DFT results

r2SCAN meta-GGA gives the (111) surface plane of fluorite CaF$_2$ (12.6 Å thin film) a surface formation energy of 0.49 J/m². In experiments on it, the surface energy is 0.45 J/m² (single crystal, (111) face, low temperature, cleavage). PET-OMAD-S (machine-learned potential) gives the (100) surface of Pt2Si (I4/mmm) (9.9 Å film) (remark: doubtful) a surface formation energy of 1.62 J/m².